First-principles data

monoclinic Al3GaInSb5 (space group #8), +1.6% biaxial strain in the (001) plane by GAM (remark: doubtful: the gap is so narrow that the bands may be crossed or inverted) → calculated smallest direct gap 0.102 eV
monoclinic Cs2MgSe3SiTe (space group #8) by PBEsol+SOC → calculated smallest direct gap 2.251 eV
Cd2TaN3 (space group C2/m) by M05 → calculated smallest direct gap 2.936 eV
chalcopyrite CuGaTe2 (space group I-42d), +1% uniaxial strain along [110] by B1WC → calculated smallest direct gap 1.208 eV [observed: unstrained CuGaTe2 (chalcopyrite, I-42d): band gap 1.23 eV]